Computed values

Within r²SCAN, the (021) surface plane of Rh2BaSi9 (C2/c) (terminated by Si over BaRh) is found to have a displacement of surface silicon atoms away from the middle of the slab of -0.51 Å. The (11-1) surface plane of TiMnO4 (P21/c) (terminated by O over MnTiO2) was studied in r²SCAN+U, where its displacement of surface oxygen atoms away from the middle of the slab equals -0.01 Å.